Al3 Ni2 Ru4 Ti3 (P-3m1, trigonal) / TM / net magnetic moment 0.08 μB/atom
Fe2Co3Al (P-3m1) / r2SCAN meta-GGA / net magnetic moment 1.67 μB/atom
Cs2 F4 Mn1 (I4/mmm, tetragonal) / r2SCAN0 / net magnetic moment 0.71 μB/atom
Fe1 O6 Sb2 (P-31m, trigonal) / r2SCAN meta-GGA / net magnetic moment 0.45 μB/atom